{"compound": "orthorhombic Sc4Pd2In5", "space_group": "No. 55", "method": "r²SCAN", "B_0 [GPa]": 80}
{"compound": "tetragonal TiPt2Cu", "space_group": "No. 123", "method": "r²SCAN+rVV10", "B_0 [GPa]": 226}
{"compound": "monoclinic Ba2Zr3S8", "space_group": "No. 12", "method": "r²SCAN", "B_0 [GPa]": 52}
{"compound": "orthorhombic dysprosium(III) sulfide", "space_group": "No. 62", "method": "r²SCAN", "B_0 [GPa]": 87}